First-principles data

formula	symmetry	system	lab value	method	remark	result
Al8Te2Se3S3	Cm, #8	-	-	HSE06@PBE	-	theoretical min. direct gap 1.925 eV
CuGaOTe	P3m1, #156	at 3 GPa	-	PBE+U	-	density of states N(E) averaged over approximately E_F ± 0.2 eV 0.426 states/eV per atom; average Fermi velocity 4.840 10⁵ m/s
Mo3CrN4	P-3m1, #164	uniaxial strain ∥ [1-100]: -0.8%	-	MACE-MPA-0 (machine-learned potential)	-	E_strain 0.954 meV/atom; uniaxial stress (tension positive) -3.991 GPa
Mo4S5Se3	P3m1, #156	-	-	rev-vdW-DF2	doubtful: the gap is so narrow that the bands may be crossed or inverted	theoretical band gap 0.09 eV
lonsdaleite germanium	-	+3.6% biaxial strain parallel to (0001)	-	DFT-LDA	-	min. optical phonon freq. at Γ (imag. as negative) 54.72 cm^-1
K3NaTe2O6	P-3, #147	-1.2% biaxial strain parallel to (0001)	-	MACE-MPA-0 (machine-learned potential)	-	E_strain 1.375 meV/atom; ⟨σ_∥⟩ (tension positive) -0.978 GPa
stannite-type Cu2CdSnTe4	-	at 1.5 GPa	-	hybrid DFT (HSE06)	-	theoretical band gap 0.65 eV
magnesium oxide	P4/nmm, #129	-	MgO (Fm-3m): band gap = 8.0 eV (probably optical gap)	hybrid DFT (HSE06)	-	theoretical min. direct gap 3.209 eV
Hf2Ta3C5	R-3m, #166	uniaxial strain ∥ [1-100]: +0.5%	-	RPBE	-	average volume per atom 11.9 Å3/atom
Al2TeSe	-	two-dimensional structure, biaxially strained in plane by +2%	-	DFT (PBEsol)	-	average nearest-neighbor distance 2.536 Å; distance between the outermost atomic planes 5.184 Å; min. Al–1NN distance 2.460 Å; maximum distance from Al to its first-shell neighbors 2.712 Å
Cs4InNbBr12	R-3m, #166	+1.6% [11-20] uniaxial strain, lateral dimensions fixed	-	DFT (PBEsol)	-	reciprocal of the direction-averaged inverse hole effective mass 2.298 m_e
Pt3In3Sn2	Pmm2, #25	+0.5% biaxial strain parallel to (100)	-	DFT (PBE)	doubtful	density of states N(E) averaged over approximately E_F ± 0.2 eV 0.396 states/eV per atom
AlSc2N3	P-3m1, #164	-	-	MACE-MPA-0 (machine-learned potential)	-	compression modulus 214 GPa
vacancy-ordered double perovskite Rb2SnCl6	Fm-3m	+3% uniaxial strain along [110]	-	WC	doubtful	reciprocal of the direction-averaged inverse hole effective mass 1.488 m_e
KPtS6I	P312, #149	-	-	PET-OMat-S (machine-learned potential)	-	average volume per atom 28.5 Å3/atom
TaW6	Fmmm	-2% biaxial strain in the (010) plane	-	SevenNet-l3i5 (machine-learned potential)	-	average volume per atom 16.2 Å3/atom